Simulation summary

wurtzite gallium nitride, K_Ga center, charge +1, spin 3/2, about Cs symmetry, nucleus: N with 3 Ga at 1.94 to 1.96 Å and 1 K at 2.36 Å, with the most spin, mean of 3 alike | DD-PBE0 on HSE06 geometries (remark: a state with opposed spins is lower; the ground state is unsure) | ¹⁴N isotropic hyperfine coupling constant: 9.10 MHz | nitrogen-14 anisotropic hyperfine parameter (A∥ − a)/2: 12.7 MHz | C_Q(¹⁴N): 3.87 MHz | spin-up minus spin-down electron count in the atom's Voronoi cell: 0.798 electrons
wurtzite aluminum nitride, Ti_Al-H_i complex, charge +1, spin 1/2, about Cs symmetry, nucleus: N with 1 H at 1.03 Å, 3 Al at 1.96 to 1.98 Å and 1 Ti at 2.14 Å, 2.14 Å from the atom with the most spin | PBEsol on HSE06 geometries (remark: this charge is never the stable one) | ¹⁴N isotropic hyperfine coupling constant: -3.63 MHz | nitrogen-14 anisotropic hyperfine parameter (A∥ − a)/2: 1.13 MHz | C_Q(¹⁴N): 2.13 MHz | spin-up minus spin-down electron count in the atom's Voronoi cell: 0.035 electrons